Calculated properties

| Formula | Space group | Theory | Result | expt. |
|---|---|---|---|---|
| monoclinic Y₂Co₂Ge₂C | C2/m, monoclinic | r2SCAN | crystallographic density D_x 6.70 g/cm³; energy above the lowest-energy combination of other phases -28 meV/atom; E_coh 5.35 eV per atom; total DOS at the Fermi energy 0.48 per eV per atom | - |
| hexagonal WMnP₂ | P6₃/mmc, hexagonal | r2SCAN | crystallographic density D_x 8.94 g/cm³; energy above the lowest-energy combination of other phases -22 meV/atom; E_coh 5.01 eV per atom; total DOS at the Fermi energy 0.43 per eV per atom | - |
| Ga2SiSe | I-42d | r2SCAN | crystallographic density D_x 4.42 g/cm³; energy above the lowest-energy combination of other phases 36 meV/atom; E_coh 3.53 eV per atom | - |
| cubic Cs₂CdFe(CN)₆ | Fm3̄m, cubic | r2SCAN | crystallographic density D_x 3.19 g/cm³; energy above the lowest-energy combination of other phases 12 meV/atom; E_coh 5.29 eV per atom | - |
| tetragonal Sr₃Ag₂ | P4/mbm, tetragonal | SCAN | crystallographic density D_x 4.74 g/cm³; total DOS at the Fermi energy 0.77 per eV per atom | - |
| cubic ordered Mg₀.₇₅Zn₀.₂₅Se | P4̄3m, cubic | r²SCAN+rVV10 | crystallographic density D_x 3.75 g/cm³; energy above the lowest-energy combination of other phases 31 meV/atom; E_coh 3.52 eV per atom | - |
| orthorhombic CuGeO3 | Pmma | r²SCAN+rVV10 | crystallographic density D_x 5.23 g/cm³; E_coh 4.75 eV per atom | density = 5.11 g/cm³ |
| monoclinic ordered MgGa₀.₂₅Al₀.₇₅CrS₄ | P2/m, monoclinic | r2SCAN | crystallographic density D_x 3.04 g/cm³; energy above the lowest-energy combination of other phases 19 meV/atom; E_coh 4.18 eV per atom | - |